HSE06 predicts that NaTaWO6 [Cc, #9] has a net spin moment of 0.00 μ_B/atom.
r2SCAN+rVV10 predicts that CdAl2SnAs4 [I-42m, #121] has a net spin moment of 0.00 μ_B/atom.
r2SCAN+rVV10 gives NaSiO(OH)3 [P-31c] a net spin moment of 0.00 μ_B/atom.
r²SCAN gives Ca2Zn2ThSi3O12 [I41/acd] a net spin moment of 0.00 μ_B/atom.
r²SCAN predicts that Os4AlSi3 [Im-3m, #229] has a net spin moment of 0.00 μ_B/atom.
r2SCAN+rVV10 predicts that MgGa2SiAs4 [I-42m, #121] has a net spin moment of 0.00 μ_B/atom.
r2SCAN+rVV10 predicts that Ag2CdGeTe2Se2 [C2, #5] has a net spin moment of 0.00 μ_B/atom.
r2SCAN+rVV10 gives PbY2ThTe6 [C2/m, #12] a net spin moment of 0.00 μ_B/atom.